Task: estimate the r²SCAN result for AlZr2 in Cmmm.
Answer: formation energy per atom -0.4 eV/atom

Q: What does r2SCAN+rVV10 give for Pd2CuCl6 in P-1?
A: The formation energy per atom is -0.7 eV/atom.